Zr(NMe2)4 adsorbed on bare bixbyite Y2O3(111), coverage 0.52 per nm², intact by r2SCAN+rVV10 -> d_min(N_ads-Y_surf) 2.48 Å, d_min(Zr_ads-O_surf) 2.05 Å, largest-magnitude change in Zr-N bond length on adsorption (signed) 0.256 Å, largest-magnitude change in C-H bond length on adsorption (signed) 0.022 Å, largest-magnitude change in C-N bond length on adsorption (signed) -0.021 Å